Calculated properties

According to r²SCAN, Pd4BBi (space group C2/c) has a worst-axis ρ0λ of 22.6 ×10⁻¹⁶ Ω m².
At the r²SCAN level, In8Ga2Bi (space group C2/m) shows a worst-axis ρ0λ of 12.7 ×10⁻¹⁶ Ω m².